DFT results

## orthorhombic Nb$_2$N in Pnnm
rev-vdW-DF2 results
remark: doubtful: it includes the strain energy of another functional's geometry
formation enthalpy: -1.03 eV per atom
lab value: Nb2N (hexagonal, P63/mmc): formation enthalpy -61.1 kcal/mol

## trigonal In$_2$Ga$_2$NAs$_3$ in P3m1
DFT-r2SCAN results
formation enthalpy: -0.07 eV per atom